compound  case  method  remark  Ec (intrinsic, max. path slope, forward) [MV/cm]  theoretical intrinsic coercivity from the steepest slope of the polarization-reversal path, backward [MV/cm]
wurtzite AlN with Ti on 4.17% of the cation sites and C on 4.17% of the anion sites  stress-free, one quasi-random Al46Ti2C2N46 cell, uniform polarization reversal through the layered hexagonal structure  PBEsol  the same calculation in r2SCAN+rVV10 missed its lab check; real films switch at far lower fields  24.0  22.1
vacancy-compensated Ca-doped Pca2₁ HfO2, Ca on 3.12% of cation sites and vacancies on 1.56% of O sites  (001)-oriented film at +2% epitaxial strain, biaxial, one Hf31CaO63 special quasirandom structure, uniform switching in which polar layers become spacers and vice versa  r2SCAN+rVV10  this method missed its lab check; the path passes a structure below both polar states; real films switch at far lower fields  21.9  15.3
La-doped wurtzite GaN with La on 16.7% of cation sites  (0001) film with εxx = εyy = 0% in the film plane, one Ga40La8N48 SQS supercell, all dipoles reversed together via the layered hexagonal structure  PBEsol  the same calculation in r2SCAN+rVV10 missed its lab check; real films switch at far lower fields  36.8  37.2
polar orthorhombic (Pca21) HfO2 with Si on 6.25% of the cation sites and uncompensated vacancies on 1.56% of the O sites  stress-free, one quasi-random Hf30Si2O63 cell, uniform polarization reversal with oxygen crossing the cation planes, through Pbcm  r2SCAN+rVV10  this method missed its lab check; real films switch at far lower fields  22.0  19.4
Si-doped wurtzite GaN with Si on 12.5% of cation sites and charge-compensating vacancies on 4.17% of cation sites  stress-free, single Ga40Si6N48 special quasirandom structure, collective polarization reversal through the hexagonal-BN-like intermediate  LDA  the same calculation in r2SCAN+rVV10 missed its lab check; real films switch at far lower fields  39.7  38.2
Ga-doped wurtzite Al0.75Sc0.25N with Ga on 8.33% of cation sites  (0001) film with εxx = εyy = +1% in the film plane, one Al32Sc12Ga4N48 SQS supercell, all dipoles reversed together via the layered hexagonal structure  LDA  the same calculation in r2SCAN+rVV10 missed its lab check; real films switch at far lower fields  20.9  20.3
polar Pca2₁ ZrO2 with cation-site fractions of 3.12% In and 3.12% Ta  0 GPa, one Zr30InTaO64 quasirandom supercell, spatially uniform +P to −P switching, cross-plane oxygen motion through Pbcm  PBEsol  the same calculation in r2SCAN+rVV10 missed its lab check; real films switch at far lower fields  14.4  14.4
polar orthorhombic (Pca21) Hf0.5Zr0.5O2 with Al on 6.25% of the cation sites and compensating vacancies on 1.56% of the O sites  (001) film at -2% biaxial strain, one quasi-random Hf15Zr15Al2O63 cell, uniform polarization reversal through the tetragonal structure  LDA  the same calculation in r2SCAN+rVV10 missed its lab check; real films switch at far lower fields  11.1  7.1
vacancy-compensated Sc-doped Pca2₁ ZrO2, Sc on 6.25% of cation sites and vacancies on 1.56% of O sites  (111)-oriented film at -3% epitaxial strain, biaxial, one Zr30Sc2O63 special quasirandom structure, uniform switching through the t-phase  LDA  the same calculation in r2SCAN+rVV10 missed its lab check; real films switch at far lower fields  8.7  11.6
wurtzite AlN:Zn (18.8% of cation sites) with compensating N vacancies (6.25% of N sites)  stress-free, single Al39Zn9N45 special quasirandom structure, collective polarization reversal through the hexagonal-BN-like intermediate  PBEsol  the same calculation in r2SCAN+rVV10 missed its lab check; real films switch at far lower fields  24.5  22.9
vacancy-compensated Mg-doped Pca2₁ ZrO2, Mg on 3.12% of cation sites and vacancies on 1.56% of O sites  (111)-oriented film at +2% epitaxial strain, biaxial, one Zr31MgO63 special quasirandom structure, uniform switching through the t-phase  r2SCAN+rVV10  this method missed its lab check; real films switch at far lower fields  6.4  3.7
vacancy-compensated Ga-doped Pca2₁ Hf0.5Zr0.5O2, Ga on 6.25% of cation sites and vacancies on 1.56% of O sites  (001)-oriented film at -1% epitaxial strain, biaxial, one Hf15Zr15Ga2O63 special quasirandom structure, uniform switching in which polar layers become spacers and vice versa  LDA  the same calculation in r2SCAN+rVV10 missed its lab check; real films switch at far lower fields  7.7  5.8